Ca2Ir5B4 (space group Fmmm), neutral Ir vacancy (site 3 of 3), 44-atom cell, from the pure elements; PET-OMat-S (machine-learned potential); formation enthalpy: 3.04 eV
CaCu8As4 (space group No. 87), (101) face, 10.7 Å film; GGA-PBEsol; average DOS within approximately ±0.2 eV of the Fermi level: 0.373 states/eV per atom
Hf3NiSi3 (space group No. 12), Si-site Ga (next to 7 Hf, 1 Ni and 1 Si), 1 in 18; GGA-PBEsol; average DOS within approximately ±0.4 eV of the Fermi level: 0.456 states/eV per atom
PbHfO3 (space group No. 148), (10-11) face, 13.9 Å film; r²SCAN; surface energy σ: 0.98 J/m²
MnPbTeO6 (space group No. 149), (11-20) face, 10.2 Å film; GGA-PBEsol (remark: not the ground state); total magnetic moment per atom: 0.33 Bohr magnetons per atom
IrNi3 (space group P4/mmm), (110) surface, 9.2 Å film; HSE (remark: doubtful: it includes the strain energy of another functional's geometry); surface energy σ: 1.72 J/m²
Mg2Rh (space group No. 139); SevenNet-l3i5 (machine-learned potential); V/N: 17.1 Å3/atom
TiMo3Se5Te3 (space group No. 1), neutral Se self-interstitial, 24-atom cell, from the pure elements; vdW-DF-cx (remark: doubtful: it includes the strain energy of another functional's geometry); formation enthalpy: 1.77 eV
Cu2ZnGaTe4 (space group I-42m), Co substituting for Cu, 1 in 8; r²SCAN; energy of substitution: 0.12 eV
AcOBr (space group P4/nmm), (101) surface, 11.1 Å film; DFT-LDA (remark: doubtful: it includes the strain energy of another functional's geometry); surface energy σ: 0.93 J/m²
TiNbMnRu (space group No. 216), (110) face, 6.5 Å film; PBEsol+DMFT; max. long-lived d moment (PM state): 2.721 Bohr magnetons; max. d-shell μ_inst: 3.122 Bohr magnetons
ZnSeO3 (space group No. 62); DSH; computed largest eigenvalue gap in the neighborhood of the Fermi level: 6.223 eV; computed highest occupied to lowest unoccupied eigenvalue gap: 6.223 eV
θ-TaN, Ta-site Ni, 1 in 18; r2SCAN+rVV10; average DOS within approximately ±0.4 eV of the Fermi level: 0.129 states/eV per atom
InPS3Se (space group P1), Cl substituting for S (site 2 of 3), 1 in 18; GGA-PBEsol; net spin magnetic moment per cell: 1 Bohr magnetons; maximum spin magnetic moment on a single atom: 0.213 Bohr magnetons
Zr2Ti4MoN7 (space group P-1), neutral N vacancy (next to 2 Mo and 4 Ti), 42-atom cell; HSE; average DOS within approximately ±0.4 eV of the Fermi level: 0.255 states/eV per atom
GeSi2 (space group No. 53), neutral Si vacancy (next to 1 Ge and 3 Si), 24-atom cell, Si-rich; TPSS (remark: doubtful: it includes the strain energy of another functional's geometry); formation enthalpy: 2.30 eV
AlSi2O6 (space group No. 21); r²SCAN; average DOS within approximately ±0.4 eV of the Fermi level: 0.588 states/eV per atom
Hg3Zn3S2Se4 (space group P3m1), neutral S vacancy (next to 4 Hg), 48-atom cell; WC; computed largest eigenvalue gap in the neighborhood of the Fermi level: 0.437 eV; computed highest occupied to lowest unoccupied eigenvalue gap: 0.437 eV
Ga4NP2Sb (space group No. 25); DFT-LDA; average DOS within approximately ±0.4 eV of the Fermi level: 0.154 states/eV per atom
CuC2N3 (space group Cmcm); rVV10; formation energy: 0.24 eV/atom
Al11InP2Sb10 (space group No. 38); MACE-MPA-0+D3(BJ) (machine-learned potential); formation energy: -0.13 eV/atom
Y4Ni2InSn4 (space group No. 2), neutral Y vacancy (16-fold site), 33-atom cell; r2SCAN+rVV10; average DOS within approximately ±0.4 eV of the Fermi level: 0.492 states/eV per atom
AgInGeS4 (space group No. 82), S-site Se, 1 in 20; GGA-PBEsol; computed largest eigenvalue gap in the neighborhood of the Fermi level: 1.476 eV; computed highest occupied to lowest unoccupied eigenvalue gap: 1.476 eV
AgZn2InTe4 (space group No. 121), In-site Pb, 1 in 4; GGA-PBEsol; computed highest occupied to lowest unoccupied eigenvalue gap: 0.000 eV
MnPtSe2S2 (space group No. 10); rev-vdW-DF2 (remark: not the ground state); bulk modulus B: 50 GPa
Rb2CoNi2S4 (space group No. 69), neutral Co vacancy, 36-atom cell; HSE (remark: doubtful); computed largest eigenvalue gap in the neighborhood of the Fermi level: 0.708 eV
TaMnB4 (space group P6/mmm), Co substituting for Mn, 1 in 8; SOGGA; average DOS within approximately ±0.4 eV of the Fermi level: 0.308 states/eV per atom; degree of spin polarisation around EF: 1.87 %; net spin magnetic moment per cell: 3.173 Bohr magnetons; maximum spin magnetic moment on a single atom: 2.032 Bohr magnetons
NbWMo4 (space group No. 35), (100) face, 9.5 Å film; r2SCAN+SOC; work function: 4.00 eV
PtAuSn4 (space group No. 123), (101) face, 3.8 Å film; PET-MAD-S 1.6 (machine-learned potential); surface energy σ: 0.53 J/m²
HfTiAsP (space group P-3m1), (11-20) surface, 9.0 Å film; BEEF-vdW; work function: 4.28 eV
2Ha-TaSe2; vdW-DF-C09; average DOS within approximately ±0.4 eV of the Fermi level: 0.670 states/eV per atom
ordered HfSe0.5Te1.5 (space group No. 6); HSE06+D3(BJ) (remark: doubtful: it includes the strain energy of another functional's geometry); formation energy: -1.10 eV/atom